With AM05, we obtain for a Cl-on-O substitution (Cl_O) (site 1 of 4) in HfW₂RuO₈ [Cmm2, No. 35] (substituted fraction x = 1/16) a N(E) within ~0.4 eV of EF of 0.378 states/eV per atom.